Computed values

We ran LDA on ZnCd5Se3TeS2 [Pm] (remark: doubtful: it includes the strain energy of another functional's geometry) and found that its excess enthalpy over a mechanical mixture of Pm ZnCd₅Se₃Te₃ and Pm ZnCd₅Se₃S₃ is 10.44 meV/atom.

When the (110) surface of SrRh₂As₂ [P2₁/c] (7.8 Å slab) is calculated with r2SCAN, the electronic density of states near the Fermi level (within about 0.4 eV) is 0.351 states/eV per atom.

We ran PBEsol on a neutral missing copper atom (VCu) (site 2 of 3) in Ca₂YCu₉ [C2/m] (36-atom supercell, elemental reference states) and found that its formation energy is 1.12 eV.

When the (101̄1) surface of SrMg₂Cu₂Sn₂ [R3̄m] (11.5 Å slab) is calculated with r2SCAN, the work function Φ is 4.16 eV.

When the (010) surface of Ti6VRh5 [Cmmm] (6.4 Å film) is calculated with HSE06 (remark: doubtful: it includes the strain energy of another functional's geometry), the surface energy per unit area is 2.02 J/m2.

We ran TPSS on the (010) surface of ScInAlN₃ [C2/c] (14.0 Å slab) and found that its work function Φ is 4.68 eV.

We ran r2SCAN on P substituting for C in rock-salt NbC [Fm-3m] (1 in 27) and found that its a-axis length is 4.507 Å, its doped-site bond distance d_avg, averaged over the 6 nearest neighbours is 2.424 Å and its per-atom volume change ΔV/V0 is 1.684 %.

When lead replacing cobalt (PbCo) in cubic Laves phase NbCo₂ (substituted fraction x = 1/16) is calculated with r2SCAN, the a-axis length is 6.779 Å, the doped-site bond distance d_avg, averaged over the 6 nearest neighbours is 2.526 Å and the per-atom volume change ΔV/V0 is 4.776 %.

We ran HSE06 on neutral nitrogen at an interstitial site (Nᵢ) in Sr₅Pd₂Ag [Fmmm] (32-atom simulation cell) and found that its electronic density of states near the Fermi level (within about 0.4 eV) is 0.469 states/eV per atom.

When Ti6C3N2 [C2/m] is calculated with PBEsol, the electronic density of states near the Fermi level (within about 0.4 eV) is 0.346 states/eV per atom.

When the (010) surface of ScNbO4 [C2/c] (5.2 Å film) is calculated with r²SCAN+D3(BJ)-ATM (remark: doubtful: the cells may differ in a second way, such as a distortion that only some of them made, so their differences needn't come from the stated change), the ionization energy is 6.94 eV.

We ran r2SCAN on palladium replacing aluminum (PdAl) in zinc aluminate spinel (substituted fraction x = 1/8) and found that its ΔE_sub is 7.78 eV.

When the (100) surface of CaRh₂Al₂ [P4/mbm] (7.4 Å slab) is calculated with BEEF-vdW, the work function Φ is 4.55 eV.

When CaMn2As2 [P-3m1] is calculated with LDA, the maximum local spin moment is 4.211 μB.

When phosphorus replacing selenium (PSe) (site 2 of 3) in HfZrSSe₃ [P2/m] (substituted fraction x = 1/12) is calculated with r²SCAN+D3(BJ), the a-axis length is 6.460 Å, the unit-cell parameter b is 3.730 Å, the length of lattice vector c is 12.09 Å, the doped-site bond distance d_avg, averaged over the 3 nearest neighbours is 2.546 Å and the per-atom volume change ΔV/V0 is -1.885 %.

We ran HSE12 on the (100) surface of Fr₂NbSeBr₅ [I4mm] (3.8 Å slab) and found that its electron affinity is 3.84 eV.

When Ru₂Co₃NiAl₆ [Pmmm] is calculated with PBEsol, the electronic density of states near the Fermi level (within about 0.4 eV) is 0.475 states/eV per atom.

When the (110) surface of NbV₂Mo [P4/mmm] (4.3 Å slab) is calculated with HSE12, the electronic density of states near the Fermi level (within about 0.2 eV) is 1.012 states/eV per atom.

We ran vdW-DF2 on the (10-10) surface of Mg3RuPd2Sn3 [P-62m] (13.1 Å film) (remark: doubtful: it includes the strain energy of another functional's geometry) and found that its surface energy per unit area is 0.60 J/m2.

We ran PBEsol on the (100) surface of Mg₃WRh₄ [I4/mmm] (8.7 Å slab) and found that its calculated VBM–CBM gap is 0.00 eV.

We ran r2SCAN on the (101̄0) surface of MgLa₃Zn₄ [R3̄m] (7.3 Å slab) and found that its mean distance to the closest neighbouring atom is 2.999 Å, its vertical distance between the film's topmost and bottommost nuclei is 6.264 Å and its separation of the closest pair of atoms is 2.762 Å.

When gold replacing silver (AuAg) (14-fold site) in Ag₄Zn₃ [P6/mmm] (25% Au doping) is calculated with r2SCAN (remark: doubtful: the cells may differ in a second way, such as a distortion that only some of them made, so their differences needn't come from the stated change), the a-axis length is 4.941 Å, the length of lattice vector c is 5.378 Å, the doped-site bond distance d_avg, averaged over the 14 nearest neighbours is 2.940 Å and the per-atom volume change ΔV/V0 is 0.721 %.

When a neutral O vacancy in PbPdO2 [Imma] (32-atom cell, from the pure elements) is calculated with PBEsol, the formation energy is 2.78 eV.

When tellurium replacing selenium (TeSe) (next to 3 Cd and 1 Ga) in AgCd₂GaS₂Se₂ [Cm] (substituted fraction x = 1/8) is calculated with r2SCAN, the calculated largest energy gap near the Fermi level is 0.343 eV and the calculated gap between the highest occupied and lowest unoccupied levels is 0.343 eV.